{"formula": "monoclinic Sr6SeTe3S2", "sg": "C2", "xc": "LDA", "remark": "doubtful: it includes the strain energy of another functional's geometry", "heat of formation [eV per atom]": -2.10}
{"formula": "rhombohedral Sr2FeAuO6", "sg": "R-3", "xc": "HSE06", "remark": "not the ground state; doubtful", "heat of formation [eV per atom]": -1.57}
{"formula": "orthorhombic InGaAl3P5", "sg": "Imm2", "xc": "PBEsol", "heat of formation [eV per atom]": -0.46}
{"formula": "monoclinic Sc4Te7Se", "sg": "Cm", "xc": "HSE06", "heat of formation [eV per atom]": -1.17}